Calculated properties

crystal	space group	functional	result
thallium cadmium indium bromide (TlCdInBr₆)	P312, no. 149	PBEsol	hole effective mass (harmonic mean over directions) 0.705 mₑ; G_H 6.37 GPa; VRH-averaged elastic modulus E 17.07 GPa; elastic constant C11 35.81 GPa; elastic constant C12 19.91 GPa
SnSi5Ge8	Cm	r2SCAN	hole effective mass (harmonic mean over directions) 0.136 mₑ; enthalpy of mixing ΔH_mix from the C2/m end members Sn₃Ge₄ and Si₃Ge₄ 19.04 meV atom⁻¹